Simulation summary

Compound; Case; Functional; Remark; Result
W (110), bare; "MoO2Br2 adsorbed on a full inhibitor layer of (dimethylamino)trimethylsilane (bound by SiMe3(NMe2) → SiC5H14N* + ½ H2; 2.0 per nm²), less one molecule per cell,, supercell area of 1.48 nm²"; transition-state theory on r2SCAN+rVV10; "not checked against measurements; with estimated vibrations"; "Arrhenius parameter Ea of molecular desorption at 400 °C 5.01 eV; log10 of the prefactor of molecular desorption in s⁻¹ at 400 °C 19.1; decadic logarithm of the molecular desorption rate constant in s⁻¹ at 250 °C -29.2; decadic logarithm of the molecular desorption rate constant in s⁻¹ at 400 °C -18.4; decadic logarithm of the molecular desorption rate constant in s⁻¹ at 550 °C -11.6"
amorphous HfO2 with 6.7 OH per nm²; "tetraisopropoxohafnium adsorbed on a full inhibitor layer of (dimethylamino)trimethylsilane (bound by SiMe3(NMe2) + H* → SiC3H9* + C2H7N; 2.5 per nm²), 1.19 nm² cell"; transition-state theory on rev-vdW-DF2//r2SCAN+rVV10; "not checked against measurements; crowded by its periodic images; one patch of a glass that a learned potential made; with estimated vibrations"; "Arrhenius parameter Ea of molecular desorption at 250 °C 0.76 eV; decadic logarithm of the molecular desorption rate constant in s⁻¹ at 150 °C 10.8; decadic logarithm of the molecular desorption rate constant in s⁻¹ at 250 °C 12.5"